First-principles data

At the DFT (PBE) level, CoNiSi2(100) surface (#31) (4.8 Å thin film) shows a density of states N(E) averaged over approximately EF ± 0.2 eV of 0.598 states/eV per atom.
According to DFT (PBE), Nb3NiZn(110) surface (#107) (9.3 Å thin film) has a density of states N(E) averaged over approximately EF ± 0.2 eV of 0.873 states/eV per atom.
According to WC, a (001) film of Al (about 10 Å thick, with Ag for the outermost Al) (remark: doubtful) has a density of states N(E) averaged over approximately EF ± 0.2 eV of 0.469 states/eV per atom.
According to DFT (PBE), La2Sb (#139) has a density of states N(E) averaged over approximately EF ± 0.2 eV of 1.358 states/eV per atom.